Calculated properties

According to r2SCAN+rVV10, the reaction Al* + 3 F* + 3 HCOOH(g) → Al vacancy + Al(HCOO)3(g) + 3 HF(g) at a top Al atom (originally bonded to 5 F) on α-AlF3 (11-20) (A = 1.39 nm² per surface cell) (remark: this method missed its lab check on which materials etch) has an overall reaction energy per atom removed of 4.07 eV.